Simulation summary

At the r²SCAN level, the (001) surface of RbAlF4 (P4/mbm) (ending in half a plane of Rb over F) shows a tensile surface stress averaged over directions of -0.6 N/m.